First-principles data

Q: What does GGA-PBE give for RuCuAl3 (I4mm) (remark: doubtful)?
A: The density of states within about 0.4 eV of the Fermi level is 0.297 states/eV per atom.

Q: What does PBE0@PBE give for wurtzite GaN (P63mc)?
A: The calculated smallest direct gap is 3.863 eV.
As measured, it has a band gap of 3.39 eV (300 K).

Q: What does GGA-PBEsol give for B3N2P (P3m1)?
A: The bulk modulus is 253 GPa.

Task: estimate the rSCAN result for a neutral silicon antisite on the germanium site in GeSi2 (P-3m1) (under +1% of biaxial strain in the (0001) plane ({111} on the underlying cubic axes), 24-atom cell, Si-rich).
Answer: formation energy 0.06 eV